Simulation summary

optB88-vdW//r²SCAN+rVV10 gives the reaction [C2H5O]* + Hf(NMe2)4 → NMe2* + [C2H5O]Hf(NMe2)3 (Hf(NMe2)4 = tetrakis(dimethylamido)hafnium) at a full inhibitor layer of ethanol (bound by EtOH → C2H5O* + ½ H2; 5.7 per nm²) on clean Ru(0001) (A = 1.57 nm² per cell) (remark: not checked against measurements; the separated products may be too high) a reaction energy from the separated reactants to the separated products of 0.95 eV.
optB88-vdW//r²SCAN+rVV10 gives the reaction [C4H9S]* + MoOCl4 → Cl* + [C4H9S]MoOCl3 at a full inhibitor layer of butanethiol (bound by BuSH → C4H9S* + ½ H2; 5.6 per nm²) on bare TiN(100) (1.78 nm² cell) (remark: not checked against measurements; in the adsorbed product the ligand only bridges to the surface; other bonds change too; the reference layer relaxed to a lower form) a reaction energy before product desorption, relative to the separated reactants of -0.04 eV.
optB88-vdW//rev-vdW-DF2 gives *CH₃NCH₂ → *CH₂NCH₂ + *H on t-MoSi₂(112) (tetragonal phase, Si-terminated) (remark: not checked against measurements) a Δ_rE for separately adsorbed species of -0.42 eV.
rev-vdW-DF2 predicts that the elementary step Sc(C₂H₅)Cl₂* → ScCl₂* + C₂H₅* on Al₃Sc(111) with mixed Al/Sc termination (remark: this method puts whole depositions too far uphill) has a Δ_rE for separately adsorbed species of 0.06 eV.
RPBE//r²SCAN+rVV10 gives the reaction ZnEt2 → ZnEt* + Et* (dissociative adsorption) on clean Rh(111) (A = 0.99 nm² per surface cell) (remark: not checked against measurements; its electronic state is in doubt; r2SCAN+rVV10's magnetism here may be an artefact) a reaction energy ΔE, separated reactants → product of -0.70 eV and a best-site reaction energy, separated reactants to product (best of the sites found) of -0.93 eV.
HSE06-D3(BJ)//r²SCAN+rVV10 predicts that the reaction O-H* + Mo(PhEt)2 → O-Mo(PhEt)(PhEt·H)* (Mo(PhEt)2 = bis(ethylbenzene)molybdenum) at a full inhibitor layer of acetic acid (bound by AcOH + OH* → C2H3O2* + H2O; 5.4 per nm²), less one molecule per cell, on OH-terminated amorphous Al₂O₃ (7.2 OH nm⁻²) (A = 1.11 nm² per cell) (remark: not checked against measurements; a surface atom is drawn up, over an unknown barrier; one patch of a glass that a learned potential made; the reference layer relaxed to a lower form; the slab has a lower form) has a reaction energy before product desorption, relative to the separated reactants of 1.67 eV.
optB88-vdW//rev-vdW-DF2 predicts that HCOOH(ads) → HCOO(ads) + H(ads) on the Cu(111) surface (remark: not checked against measurements) has a Δ_rE for separately adsorbed species of -0.38 eV.
r²SCAN+rVV10 predicts that the reaction Hf(NMe2)4 → C8H23HfN4* + H* (by C-H scission; Hf(NMe2)4 = tetrakis(dimethylamido)hafnium) at a full inhibitor layer of bis(dimethylamino)dimethylsilane (bound by SiMe2(NMe2)2 → SiC6H17N2* + ½ H2; 2.0 per nm²), less one molecule per cell, on clean Mo(110) (A = 1.54 nm² per cell) (remark: not checked against measurements; the inhibitors move aside, over an unknown barrier) has a reaction energy before product desorption, relative to the separated reactants of -2.08 eV.
RPBE//r²SCAN+rVV10 predicts that the ligand transfer F* + SiCl4 → Cl* + SiFCl3, which hands Cl to a top Ga atom (originally bonded to 3 F and 2 O) on fluorinated β-Ga2O3(010), with 11.6 F per nm² (1.37 nm² cell) (remark: not checked against measurements; the ligand ends on another atom; the surface is metastable, as it has a lower form) has a reaction energy from the separated reactants to the separated products of -0.67 eV.
r²SCAN+rVV10 predicts that the reaction O-[C5H13O2Si]* + HfCp2Me2 → O-Hf(C5H5)2Me* + [C5H13O2Si]Me* (HfCp2Me2 = bis(cyclopentadienyl)dimethylhafnium) at a full inhibitor layer of trimethoxy(propyl)silane (bound by Si(nPr)(OMe)3 + H* → SiC5H13O2* + CH4O; 2.5 per nm²), less one molecule per cell, on OH-terminated amorphous HfO₂ (6.7 OH nm⁻²) (A = 1.19 nm² per cell) (remark: not checked against measurements; one patch of a glass that a learned potential made) has a reaction energy before product desorption, relative to the separated reactants of -0.24 eV.
rev-vdW-DF2 gives the reaction TiCl4* + AlI2* → AlClI2* + TiCl3* on Al-terminated γ-TiAl(110) (remark: this method puts whole depositions too far uphill) a Δ_rE for separately adsorbed species of 0.38 eV.
optB88-vdW//rev-vdW-DF2 gives the reaction CH3CH(CH3)NCCHNC(CH)CH3* → CH3CH(CH3)NCCHNC(C)CH3* + H* on Al/Co-terminated CoAl(110) (remark: not checked against measurements; the program warned about an electronic state) a Δ_rE for separately adsorbed species of 0.01 eV.
PBE0-D3(BJ) on r²SCAN+rVV10 geometries gives the reaction Si-O + NH3 → Si-NH2 + H-O of one molecule with one Si-O bond in amorphous SiOₓ with x = 1.75 (modelled as Si40O70) (at one 1.63 Å bond picked for a low product, with the attacked Si bonded to 4 O, and the leaving O to 2 Si at an angle of 139° to the bond) (remark: the same calculation in r2SCAN+rVV10 missed its lab check on reaction energies; the glass is a bond-switching model) a reaction energy relative to the gas-phase molecule and the pristine glass (negative = exothermic) of -0.22 eV.
optB88-vdW//rev-vdW-DF2 predicts that the reaction AlH(acac)* → Al(acac)* + H* on Al-terminated θ-CuAl2(001) (acac: acetylacetonate) (remark: this method puts whole depositions too far uphill; the surface itself rearranges) has a Δ_rE for separately adsorbed species of 0.68 eV.
optB88-vdW//rev-vdW-DF2 gives CH₃CH(CH₃)NC(CH₂)NC(CH₃)CH₃* → CH₃CH(CH₂)NC(CH₂)NC(CH₃)CH₃* + H* on Ni/Si-terminated NiSi(111) (remark: not checked against measurements; the surface itself rearranges) a Δ_rE for separately adsorbed species of -0.77 eV.
optB88-vdW//rev-vdW-DF2 gives the reaction CH2CH* → C2H2* + H* on Ir(211) (remark: not checked against measurements) a Δ_rE for separately adsorbed species of -0.27 eV.
optB88-vdW//rev-vdW-DF2 predicts that CH₃CHCH(ads) → CH₃CCH(ads) + H(ads) on Si-terminated NbSi₂(10-12) (remark: not checked against measurements) has a Δ_rE for separately adsorbed species of -0.08 eV.
rev-vdW-DF2//r²SCAN+rVV10 predicts that the reaction Hf(MeCp)2Me2 → Hf(MeCp)2Me* + Me* (Hf(MeCp)2Me2 = dimethylbis(methylcyclopentadienyl)hafnium) on OH-terminated amorphous TiO₂ (4.1 OH nm⁻²) (A = 1.46 nm² per cell) (remark: not checked against measurements; one patch of a glass that a learned potential made; the path runs on past a lower product) has a reaction energy before product desorption, relative to the separated reactants of -0.82 eV.
r²SCAN+rVV10 gives the etch step (*N)2SnF2 + HCl(g) → (*N)SnClF2 + *NH (HCl breaking the Sn-N back bond; once the site has reacted with 1 HF; Sn in place of the reacting Si atom; the site also has a dative bond to *NH2) on (0001) face of beta-Si₃N₄ carrying 6.0 NH₂ and 6.0 NH groups per square nanometer (simulation cell of 1.50 nm²) (remark: not checked against measurements; other bonds change too) an energy change on forming the product from the separated reactants at the most favourable site identified of -1.31 eV.
ωB97M-V//r²SCAN+rVV10 predicts that the reaction [C4H7O2]* + HfCp(NMe2)3 → NMe2* + [C4H7O2]Hf(C5H5)(NMe2)2 (HfCp(NMe2)3 = (cyclopentadienyl)tris(dimethylamido)hafnium) at a full inhibitor layer of butanoic acid (bound by nPrCOOH + OH* → C4H7O2* + H2O; 3.4 per nm²), less one molecule per cell, on amorphous SiO2 with 4.1 OH per nm² (1.45 nm² cell) (remark: not checked against measurements; one patch of a glass that a learned potential made; the by-product is still bonded; the slab has a lower form) has an E(intermediate with bound byproduct) − E(separated reactants) of -0.19 eV.
RPBE//rev-vdW-DF2 predicts that the reaction SiF2N(CH3)2* → N(CH3)2* + SiF2* on Co/Si-terminated CoSi(100) (remark: not checked against measurements) has a Δ_rE for separately adsorbed species of 0.47 eV.
rev-vdW-DF2 on r²SCAN+rVV10 geometries gives the reaction Y-O + HF → Y-F + H-O of one molecule with one Y-O bond in amorphous Y2O3 (at one 3.91 Å bond picked for a low transition state, with the attacked Y bonded to 5 O, and the leaving O to 3 Y at angles of 81°, 89° and 136° to the bond) (remark: the same calculation in r2SCAN+rVV10 missed its lab check on reaction energies; a learned potential made the glass; other bonds change too; the search is unsure in glasses with a metal; the molecule falls apart with no barrier; the attacked bond doesn't fully break; counted from a lower form of the glass) a reaction energy relative to the gas-phase molecule and the pristine glass (negative = exothermic) of -1.78 eV.
HSE06-D3(BJ)//r²SCAN+rVV10 predicts that the etch step Cl2(g) → 2 Cl (each on 1 Ge) (Cl2 breaking its Cl-Cl bond) on clean Ge(100) surface in the p(2×2) buckled-dimer reconstruction (surface area of 1.28 nm² per cell) (remark: not checked against measurements) has a ΔE_rxn (separated reactants → product) of -4.29 eV.
rev-vdW-DF2 gives the elementary step SiCl₃CH₂CHCH₂* → CH₂CHCH₂* + SiCl₃* on CoSi₂(110) with mixed Co/Si termination (remark: not checked against measurements) a Δ_rE for separately adsorbed species of -0.36 eV.